DFT (LDA) predicts that GeSi (I-4m2) has a formation energy from the elements of 0.3 eV atom⁻¹.
DFT-PBEsol predicts that Sn2SiSe3S (Cc) has a formation energy from the elements of -0.4 eV atom⁻¹.